{"compound": "rutile SnO2", "space_group": "P42/mnm", "system": "In on Sn's site", "method": "r²SCAN", "distance from the In atom to its nearest neighbour, O (charge 0) [Å]": 2.09, "displacement of the In atom from the lattice site (charge 0) [Å]": 0.12, "distance from the In atom to its nearest neighbour, O (charge -1) [Å]": 2.11, "displacement of the In atom from the lattice site (charge -1) [Å]": 0.00}
{"compound": "zirconia", "space_group": "P4_2/nmc, No. 137", "system": "In_Zr center", "method": "HSE", "remark": "this charge state isn't settled", "distance from the In atom to its nearest neighbour, O (charge +1) [Å]": 2.09, "displacement of the In atom from the lattice site (charge +1) [Å]": 0.04, "distance from the In atom to its nearest neighbour, O (charge -1) [Å]": 2.11, "displacement of the In atom from the lattice site (charge -1) [Å]": 0.01, "distance from the In atom to its nearest neighbour, O (charge -3) [Å]": 2.45, "displacement of the In atom from the lattice site (charge -3) [Å]": 0.00}
{"compound": "β-gallium oxide", "system": "In_Ga center, on the 4i site with 6 O neighbours at a mean 2.00 Å", "method": "r²SCAN", "distance from the In atom to its nearest neighbour, O (charge 0) [Å]": 2.07, "displacement of the In atom from the lattice site (charge 0) [Å]": 0.05}
{"compound": "tetragonal lead titanate", "space_group": "P4mm, No. 99", "system": "In_Pb center", "method": "r²SCAN", "distance from the In atom to its nearest neighbour, O (charge +1) [Å]": 2.31, "displacement of the In atom from the lattice site (charge +1) [Å]": 0.20}
{"compound": "ferroelectric LiTaO3", "space_group": "R3c", "system": "In on Ta's site", "method": "r²SCAN", "distance from the In atom to its nearest neighbour, O (charge +2) [Å]": 2.02, "displacement of the In atom from the lattice site (charge +2) [Å]": 0.16, "distance from the In atom to its nearest neighbour, O (charge -1) [Å]": 2.08, "displacement of the In atom from the lattice site (charge -1) [Å]": 0.07, "distance from the In atom to its nearest neighbour, O (charge -2) [Å]": 2.07, "displacement of the In atom from the lattice site (charge -2) [Å]": 0.01}
{"compound": "rhombohedral yttrium oxyfluoride", "space_group": "R-3m, No. 166", "system": "In_Y center", "method": "HSE", "remark": "this charge state isn't settled", "distance from the In atom to its nearest neighbour, O (charge +3) [Å]": 2.10, "displacement of the In atom from the lattice site (charge +3) [Å]": 0.49, "distance from the In atom to its nearest neighbour, O (charge +2) [Å]": 2.08, "displacement of the In atom from the lattice site (charge +2) [Å]": 0.41, "distance from the In atom to its nearest neighbour, O (charge 0) [Å]": 2.12, "displacement of the In atom from the lattice site (charge 0) [Å]": 0.10}
{"compound": "Pb2ZrTiO6", "space_group": "R3m", "system": "In on Zr's site", "method": "r²SCAN", "remark": "this charge state isn't settled", "distance from the In atom to its nearest neighbour, O (charge +3) [Å]": 2.09, "displacement of the In atom from the lattice site (charge +3) [Å]": 0.20, "distance from the In atom to its nearest neighbour, O (charge -1) [Å]": 2.09, "displacement of the In atom from the lattice site (charge -1) [Å]": 0.06}
{"compound": "ceria (CeO2)", "space_group": "Fm-3m, No. 225", "system": "In_Ce center", "method": "r²SCAN", "distance from the In atom to its nearest neighbour, O (charge +2) [Å]": 2.13, "displacement of the In atom from the lattice site (charge +2) [Å]": 0.45, "distance from the In atom to its nearest neighbour, O (charge +1) [Å]": 2.11, "displacement of the In atom from the lattice site (charge +1) [Å]": 0.36, "distance from the In atom to its nearest neighbour, O (charge -1) [Å]": 2.33, "displacement of the In atom from the lattice site (charge -1) [Å]": 0.00}
{"compound": "cubic Dy2O3", "system": "indium incorporated on the dysprosium sublattice, site 8a, first coordination shell 6 × O, average site–O distance 2.28 Å", "method": "r²SCAN", "remark": "this charge state isn't settled", "distance from the In atom to its nearest neighbour, O (charge +1) [Å]": 2.18, "displacement of the In atom from the lattice site (charge +1) [Å]": 0.10}